First-principles data

Hf₂Ti₂Se₇Te (Pm) was studied in SCAN+rVV10 (remark: doubtful: it includes the strain energy of another functional's geometry), where its energy of formation equals -1.28 eV/atom. Within HSE06+D3(BJ), a neutral H interstitial (Hᵢ) in TiHfTaSe₆ (P3m1) (36-atom supercell, elemental reference states) (remark: doubtful: it includes the strain energy of another functional's geometry) is found to have a defect formation energy of 0.77 eV. the InAl₃P₂Sb₂(11-20) surface (P3m1) (d_slab = 8.3 Å) was studied in DFT-PBEsol, where its surface energy equals 0.55 J/m2. the Pt₃Ga(101) surface (I4/mcm) (d_slab = 11.2 Å) was studied in rev-vdW-DF2, where its work function equals 5.38 eV. the Ag₂ClBr(110) surface (I-42d) (d_slab = 10.6 Å) was studied in hybrid DFT (HSE06), where its theoretical band gap equals 2.74 eV. Within hybrid DFT (HSE06), RbKC₂O₂ (Cmcm) is found to have a density of 2.786 g/cm³, a mean distance to the nearest neighbour of 1.751 Å, a lattice constant a of 5.767 Å, a lattice constant b of 12.97 Å, a lattice constant c of 5.757 Å and a mean distance from K to its 9 nearest neighbours of 2.970 Å. Within DFT (LDA), the trilead tetraoxide(100) surface (Pbam) (d_slab = 6.8 Å) is found to have an electron affinity of 4.88 eV. Within MACE-MPA-0 (machine-learned potential), Co₂GaGe₂ (P-3m1) is found to have an energy of formation of -0.22 eV/atom.